First-principles data

Q: What does DD-RSH-CAM give for the Pt interstitial (Pt_i) in rock-salt PbSe (remark: a lower state may be missing; this method missed its lab check)?
A: The single stable charge state of the dopant is 0.00 e.

Task: estimate the HSE06 hybrid DFT result for Y on Bi's site in rhombohedral Bi2Se3 (R-3m) (remark: this method missed its lab check).
Answer: single stable charge state of the dopant 0.00 e

Q: What does r2SCAN+rVV10 with HSE06 band edges give for Gd at the Bi position (GdBi) in BiSbTe3 (P2/m, no. 10) (atomically ordered alloy) (remark: this method missed its lab check)?
A: The single stable charge state of the dopant is 0.00 e.

Q: What does r2SCAN+rVV10 with HSE06 band edges give for interstitial Pt in GaAlSb2 (P-4m2) (an ordered alloy) (remark: a lower state may be missing; a further charge may be stable)?
A: The single stable charge state of the dopant is 0.00 e.

Q: What does r2SCAN with HSE06 band edges give for Sr at the Zn position (SrZn) in MgZn7Se8 (F-43m, no. 216) (alloy with ordered site occupancy, 4b crystallographic site with 4 adjacent selenium atoms, 2.47 Å away on average)?
A: The single stable charge state of the dopant is 0.00 e.

Task: estimate the r2SCAN+rVV10 with HSE06 band edges result for Mn at the Pb position (MnPb) in B1 PbS (remark: this method missed its lab check).
Answer: single stable charge state of the dopant 0.00 e

Task: estimate the DD-RSH-CAM result for Er at the Al position (ErAl) in zinc-blende AlSb (remark: a further charge may be stable).
Answer: single stable charge state of the dopant 0.00 e

Q: What does r2SCAN with HSE06 band edges give for the Ar interstitial (Ar_i) in WO3 (P2_1/c, no. 14) (remark: a lower state may be missing; the carriers may be the host's own; a further charge may be stable)?
A: The single stable charge state of the dopant is 0.00 e.

Task: estimate the DD-RSH-CAM result for Sc on Ga's site in Ga3AlP4 (P-43m) (an ordered alloy).
Answer: single stable charge state of the dopant 0.00 e

Task: estimate the HSE06 hybrid DFT result for Y at the Al position (YAl) in InAl3P4 (P-43m, no. 215) (atomically ordered alloy).
Answer: single stable charge state of the dopant 0.00 e

Q: What does HSE06 hybrid DFT give for Er at the Al position (ErAl) in InAlP2 (P-4m2, no. 115)?
A: The single stable charge state of the dopant is 0.00 e.

Task: estimate the DD-RSH-CAM result for Ca at the Mg position (CaMg) in MgZn3Se4 (P-43m, no. 215) (atomically ordered alloy).
Answer: single stable charge state of the dopant 0.00 e